Calculated properties

| Compound | Symmetry | Case | Functional | Remark | Result |
|---|---|---|---|---|---|
| Hf₅S₈Se₂ | - | V_Se⁰ defect in a sheet, supercell size: 30 atoms | HSE | doubtful | E_vac − EF 4.75 eV |
| Ta₆SnPb | F4₁32 | - | GGA-PBEsol | - | density of states N(E) averaged over approximately EF ± 0.4 eV 0.972 states/eV per atom |
| Sr₅Ga₂ | C2/c | - | HSE | doubtful: it includes the strain energy of another functional's geometry | formation energy from the elements -0.23 eV atom⁻¹ |
| Ca4Sn2N | I41/amd | (001) surface, 21.5 Å film | HSEsol | - | density of states N(E) averaged over approximately EF ± 0.2 eV 0.412 states/eV per atom |
| Pt₃Cu₂Al₃ | P4mm | - | GGA-PBEsol | - | density of states N(E) averaged over approximately EF ± 0.4 eV 0.372 states/eV per atom |
| B₅N₄P | Imm2 | - | PET-OMat-S (machine-learned potential) | - | volume per atom 7.0 Å3/atom |
| Ba₂AgSi | - | thin film exposing the (112̄0) face, ~9 Å thick, indexed on the ordered crystal's axes | WC | - | E_vac − EF 2.51 eV |
| InGa₃Al₂As₆ | P1 | Liᵢ⁰ defect, vs. pure elements, 36 atoms/cell | HSE | doubtful: it includes the strain energy of another functional's geometry | defect formation energy 0.67 eV |